Simulation summary

r²SCAN+U run on NiGeTeO₆ (P3̄1c) finished: net magnetic moment μ = 0.00 μ_B/atom
DFT (r2SCAN) run on PdRb₃O₂ (Pnnm) finished: net magnetic moment μ = 0.00 μ_B/atom
r²SCAN+rVV10 run on AlHf₂C MAX phase finished: net magnetic moment μ = 0.00 μ_B/atom
DFT (r2SCAN) run on CaPd2Au4 (I4/mmm) finished: net magnetic moment μ = 0.00 μ_B/atom